Computed values

DFT-r2SCAN predicts that the Σ35 (513)[11-2] symmetric tilt grain boundary in L12 Al3Sc (remark: not checked against measurements) has a work of separation of 2.25 J/m². PBE0-D3(BJ) gives the gas-phase reaction TeMe(NH2) → TeMe + NH2 (remark: not checked against measurements; spin-orbit coupling is treated only roughly) a bond dissociation enthalpy at 298 K of 213.9 kJ/mol and a reaction entropy at 298 K and 1 bar of 144 J/(mol K). r2SCAN+rVV10//rev-vdW-DF2 gives CH3I* → CH3* + I* on the Si-terminated TaSi2(10-12) surface (remark: the same calculation in rev-vdW-DF2 missed its lab check) an activation barrier from the adsorbed reactant of 0.72 eV and an energy of the transition state relative to the gas-phase reactant of 0.07 eV. PBE0-D3(BJ) on r2SCAN+rVV10 geometries predicts that one CO2 molecule in amorphous SiOCN with 11% H (modelled as Si40O40N18C10H14) (at one cell's lowest site, centred 2.66 Å from the nearest atom of the undisturbed glass, closest contact O to H 2.09 Å) (remark: not checked against measurements; the glass is a bond-switching model; for the intact gas, which may also react with the glass) has a solution energy (from the free gas, negative if bound) of -0.44 eV. r2SCAN-D4//ωB97X-D3(BJ) gives the gas-phase EI fragmentation SiF3Cl + e⁻ → [SiF3]⁺ + Cl + 2e⁻ (remark: not checked against measurements) a thermochemical threshold energy at 0 K of 14.17 eV. DFT-r2SCAN gives an In atom (bonded to 5 O; 3.41 Å from the defect) at an O vacancy holding one H (charge +1; as H on metal; the missing O was bonded to 1 In and 2 Ga; nearest metals Ga at 1.9 Å, In at 2.0 Å, Ga at 2.9 Å, In at 3.1 Å and Zn at 3.3 Å) in amorphous In-Ga-Zn oxide (In:Ga:Zn = 1:2:1) (remark: not checked against measurements; a learned potential made the glass; includes a lasting rearrangement of the glass; without the cell's charged background, about 0.2 eV higher per unit of positive charge; with the core hole its sign may differ) an initial-state In 1s binding-energy shift (relative to its element's mean in the defect-free film) of 0.34 eV and an initial-state In 1s binding-energy shift (relative to the same atom without the defect) of 0.06 eV. LAK on r2SCAN geometries predicts that an O atom (bonded to 3 In; 2.52 Å from the defect) at an O vacancy holding one H (charge -1; as H on metal; the missing O was bonded to 4 In; nearest metals In at 1.8 Å, In at 2.0 Å, In at 2.6 Å, In at 2.8 Å and In at 3.4 Å) in non-crystalline In–Ga–Zn oxide with [In]:[Ga]:[Zn] = 4:1:1 (remark: such values missed their lab check; a learned potential made the glass; it may ionize in a larger cell; metals trap two of the electrons, and in HSE06 such forms are almost never as stable as charge +1) has a quadrupole coupling C_Q of ¹⁷O of 4.38 MHz. transition-state theory on optB88-vdW//r2SCAN+rVV10 predicts that the reaction [C4H9S]* + MoCl5 → Cl* + [C4H9S]MoCl4 at a full inhibitor layer of butanethiol (bound by BuSH + OH* → C4H9S* + H2O; 2.7 per nm²), less one molecule per cell, on a-TiO2 (4.1 OH/nm²) (1.46 nm² cell, gas at 10 Pa) (remark: not checked against measurements; from a constrained structure, not a true saddle; one patch of a glass that a learned potential made; the products lie above the transition state; with estimated vibrations) has a Arrhenius activation energy of the reaction from the adsorbed state (400 °C) of 0.42 eV, a log10 of the rate constant of the reaction from the adsorbed state in s⁻¹ (400 °C) of 10.1 and a log10 of the reaction probability per collision (400 °C) of 0.0.